Formula, Theory, Sc-Br distance (reacting bond in the first reactant) [Å], Sc-Br Mayer bond order (reacting bond in the first reactant), Hirshfeld charge on the Sc in the first reactant [e]
gas-phase abstraction from ScBr₃ by SiCl₃ to form ScBr₂ and SiBrCl₃, ωB97X-D3(BJ), 2.41, 1.12, 0.59